Computed values

Q: What does DFT-PBEsol give for a neutral vacancy on the Mo sublattice (site 2 of 2) in tetragonal intermetallic Ta4Mo3 (I4/mmm, No. 139) (supercell size: 35 atoms)?
A: The density of states within about 0.4 eV of the Fermi level is 0.861 states/eV per atom.

Task: estimate the TASK result for a neutral Se vacancy (site 2 of 7) in TaW3SSe7 (Cm) (24-atom cell) (remark: doubtful: the average over energy may be far from the value at the Fermi level itself, and can even change the other way).
Answer: density of states within about 0.4 eV of the Fermi level 0.082 states/eV per atom

Task: estimate the DFT (LDA) result for a neutral vacancy on the Co sublattice in hexagonal scandium cobalt carbide ScCo2C (P6_222, No. 180) (supercell size: 36 atoms).
Answer: density of states within about 0.4 eV of the Fermi level 0.801 states/eV per atom

Q: What does DFT-HSE06 give for orthorhombic intermetallic Ta3CuAu2Zn6 (Cmmm, No. 65)?
A: The formation energy is -0.1 eV per atom.

Q: What does DFT-r2SCAN give for a neutral Se vacancy (site 1 of 2) in La5PSe4 (I4/mmm) (30-atom cell, from the pure elements)?
A: The formation energy is 5.1 eV.

Q: What does DFT-r2SCAN give for a monoclinic silver nickelate(001) slab (C2/c, No. 15) (5.0 Å thick)?
A: The largest spin moment on one atom is 0.881 μB.

Task: estimate the r2SCAN+D3(BJ) result for rhombohedral intermetallic Ru5Rh (R32, No. 155).
Answer: density of states within about 0.2 eV of the Fermi level 0.868 states/eV per atom

Q: What does SevenNet-l3i5 (machine-learned potential) give for Ru incorporated on the Co sublattice in monoclinic cobalt platinum germanide CoPtGe2 (P2_1/m, No. 11) (1 of 8 replaced)?
A: The substitution energy is 0.0 eV.

Task: estimate the DFT-PBEsol result for trigonal intermetallic Sr2PtIn6 (P-3m1, No. 164).
Answer: volume 25 Å³ per atom

Task: estimate the DFT (LDA) result for monoclinic Cu2AlTeSe2 (Cm, No. 8).
Answer: density of states within about 0.4 eV of the Fermi level 0.535 states/eV per atom

Q: What does DFT-r2SCAN give for neutral Ru on the Ni site in orthorhombic intermetallic Y2RuNiGa4 (Amm2, No. 38) (32-atom cell, chemical potentials of the pure elements)?
A: The formation energy is 0.5 eV.

Q: What does PET-OMAD-S (machine-learned potential) give for a neutral vacancy on the Hf sublattice in trigonal hafnium tantalum niobium nitride HfTa3Nb2N6 (P3m1, No. 156) (48-atom cell, chemical potentials of the pure elements)?
A: The formation energy is 1.7 eV.